Task: estimate the HSE12 result for a (010) slab of Au6Ag5Sn (film thickness ca. 9 Å, Miller–Bravais indices {11-20} in the hexagonal parent, Pd substitution at the outermost Ag positions).
Answer: computed E_g 0.00 eV

Q: What does HISS give for the (001) surface of AlP (space group P42/mnm) (11.7 Å film)?
A: The CBM depth below vacuum is 3.48 eV.

Task: estimate the LDA result for a tetragonal TaGeSb(100) slab (space group P4/nmm) (slab thickness = 9.3 Å) (remark: doubtful: it includes the strain energy of another functional's geometry).
Answer: surface energy 1.78 J/m²

Task: estimate the r2SCAN result for O'3-NaNiO2 (space group C2/m).
Answer: smallest interatomic separation 1.900 Å

Q: What does mBEEF give for In substituting for Pb in Zr5Pb3Sb (space group P63/mcm) (1 in 12)?
A: The electronic density of states near the Fermi level (within about 0.4 eV) is 0.525 states/eV per atom.

Task: estimate the HSE06 result for the (010) surface of Ta3V2Mo3 (space group Immm) (9.0 Å film) (remark: doubtful: it includes the strain energy of another functional's geometry).
Answer: surface energy 2.89 J/m²

Task: estimate the SOGGA result for a neutral vacant Au site in trigonal Ca2Au3Zn6 (space group P31m) (supercell size: 33 atoms, reference: pure elements) (remark: doubtful: it includes the strain energy of another functional's geometry).
Answer: formation energy E_f 1.51 eV

Q: What does PBEsol give for a tetragonal YPd2Si2(100) slab (space group I4/mmm) (slab thickness = 10.2 Å)?
A: The electronic density of states near the Fermi level (within about 0.2 eV) is 0.580 states/eV per atom.

Q: What does HSE06 give for MgLi2SiSeS3 (space group Cm)?
A: The volume is 20.7 Å3/atom.

Task: estimate the r2SCAN result for a tetragonal Na2TlPS4(100) slab (space group I-42m) (slab thickness = 3.5 Å).
Answer: computed minimum direct band gap 2.285 eV

Q: What does HSE06 give for the (100) surface of BaAgBi (space group P4/nmm) (7.5 Å film)?
A: The IP is 3.60 eV.

Q: What does SCAN+rVV10 give for an orthorhombic PdSnS(010) slab (space group Pca2_1) (slab thickness = 12.2 Å) (remark: doubtful: this method may have relaxed the cell to another structure than the given one)?
A: The surface energy is 1.11 J/m².

Task: estimate the r²SCAN+SOC result for a cubic TiV2Mo(110) slab (space group Fm-3m) (slab thickness = 6.5 Å).
Answer: computed E_g 0.00 eV

Q: What does PBEsol give for the (10-10) surface of Sr3P2 (space group P-3m1) (8.8 Å film) (remark: doubtful)?
A: The work function is 3.52 eV.

Q: What does HSE06 give for a tetragonal Hg5Se2Te3(100) slab (space group I-4m2) (slab thickness = 4.5 Å)?
A: The IP is 5.54 eV.

Task: estimate the r2SCAN result for La3Al2Ge4 (space group C2/m).
Answer: volume 23.3 Å3/atom

Task: estimate the PBEsol result for a tetragonal CaMg4Pd2(001) slab (space group P4_2/mnm) (slab thickness = 11.0 Å).
Answer: electronic density of states near the Fermi level (within about 0.2 eV) 0.500 states/eV per atom

Q: What does HSE12s give for a tetragonal Mg3BN3(110) slab (space group P4/mmm) (slab thickness = 8.7 Å)?
A: The IP is 4.40 eV.

Q: What does HSEsol give for triclinic ZnAlGaSeTe3 (space group P1)?
A: The mixing enthalpy with respect to P1 ZnAl2SeTe3 and P1 ZnGa2SeTe3 is 0.987 meV atom⁻¹.

Q: What does rVV10 give for a two-dimensional structure of monoclinic NiNb2S6 (space group C2/m) (1 layer thick)?
A: The electronic density of states near the Fermi level (within about 0.2 eV) is 0.195 states/eV per atom.

Task: estimate the r²SCAN+D3(BJ)-ATM result for a neutral Hf antisite on the Al site in cubic HfAuAl (space group F-43m) (48 atoms/cell).
Answer: total spin magnetic moment of the cell 1 μB and largest local magnetic moment (spin contribution) 0.398 μB

Task: estimate the PBEsol result for Cu substituting for Co in TiVMoCo (space group P4mm) (1 in 8).
Answer: energy of substitution 0.49 eV

Task: estimate the PBEsol result for monoclinic Pd2PtZn2O8 (space group C2/m).
Answer: mixing enthalpy with respect to C2/m Pd3Zn2O8 and C2/m Pt3Zn2O8 -1.342 meV atom⁻¹

Q: What does r²SCAN+rVV10 give for neutral O in an interstitial position in orthorhombic SiSn (space group Pmm2) (24-atom supercell, Si-rich conditions)?
A: The formation energy E_f is -3.54 eV.